The reaction O-MoCl4* + H2S → O-MoCl3(SH)* + HCl (co-reactant's ligand exchange; following O-H* + MoCl5 → O-MoCl4* + HCl; the grafted Mo is bonded to one O of the surface) on α-cristobalite SiO$_{2}$(101) surface with a single-silanol density of 4.9 nm⁻² (1.63 nm² cell) was studied in rev-vdW-DF2//r2SCAN+rVV10 (remark: not checked against measurements), where its pre-reaction adsorption energy, negative when bound equals -0.70 eV, its energy change on going from the separated reactants to the separated products equals 0.10 eV, its energy of the separated products relative to the separated reactants, at the best site found equals -0.12 eV, its reaction energy excluding product desorption (separated reactants to adsorbed products) equals -0.37 eV and its energy needed to release the adsorbed product into the gas phase equals 0.47 eV. Within ωB97M-V without VV10//ωB97X-D3(BJ), gaseous WO2H (name: hydridodioxotungsten) (remark: not checked against measurements) is found to have an isotropic static electronic polarizability of 6.97 Å^3.